Calculations on Ti6BeAs2 (P-62m) with DFT-r2SCAN yield a ρ_calc of 5.36 g/cm³, a cohesive energy Ec of 4.90 eV per atom and an electronic DOS g(EF) of 0.503 per eV per atom.